Simulation summary

SnGeSi<sub>6</sub> [P-42m]; DFT (PBE); lowest zone-centre optic mode frequency (negative when imaginary): 83.86 1/cm